DFT results

Formula & Symmetry & System & Functional & Remark & Work function Φ [eV] \\
\hline
Ti₂V₂Ir & #139 & (110)-oriented surface, 6.4 Å thick film & GGA-PBEsol & - & 4.50 \\
Ca₅Pd₂ & #15 & (001)-oriented surface, 11.3 Å thick film & r²SCAN-L & - & 2.91 \\
Mg₄TiPt₅ & #123 & (110)-oriented surface, 6.2 Å thick film & HSE & - & 4.23 \\
Zr₂TaFe & - & slab cut parallel to the (110) plane, ~9 Å thick, outermost Fe replaced by Co & r²SCAN & - & 3.91 \\
MgAgAs-type ErNiSb & - & (110)-oriented surface, 8.8 Å thick film & GGA-PBEsol & - & 3.51 \\
NbWMo & #107 & (100)-oriented surface, 11.1 Å thick film & N12 & - & 3.77 \\
Co₂Ni & #141 & (001)-oriented surface, 10.3 Å thick film & r²SCAN & - & 4.53 \\
LaPd8In2 & P-1 & (010) surface, 6.2 Å film & HSE & doubtful & 4.53 \\
NbIr4Al5 & P4/mmm & (110) surface, 8.4 Å film & MS-B86bl & - & 4.75 \\
Ti₂NiAl₃ & - & slab cut parallel to the (10-10) plane, roughly 9 angstroms thick, using the ordered phase's crystallographic axes, outermost aluminum atoms replaced by silicon & HSE & doubtful & 3.99 \\
UAsTe & #129 & (100)-oriented surface, 4.1 Å thick film & r²SCAN & doubtful: the cell isn't fully relaxed & 4.93 \\
NpCuPO & P4/nmm & (100) surface, 3.7 Å film & r²SCAN & - & 4.23 \\
RhSn₂ & #225 & (111)-oriented surface, 10.9 Å thick film & r²SCAN & - & 4.52 \\
Ti₄N₃ & #139 & (100)-oriented surface, 10.4 Å thick film & HISS & - & 2.80 \\
Ca₂Ni₂Ge & #15 & (010)-oriented surface, 11.0 Å thick film & r²SCAN & - & 3.27 \\
Y₂CuGa & #123 & (110)-oriented surface, 9.7 Å thick film & GGA-PBEsol & - & 3.45 \\